MgTiPtCu (F$\bar{4}$3m, No. 216) | DFT-PBEsol | intrinsic resistivity at 300 K 42.4 μΩ·cm
HfNbInAl (P4mm, No. 99) | DFT-PBEsol | intrinsic resistivity at 300 K 19.5 μΩ·cm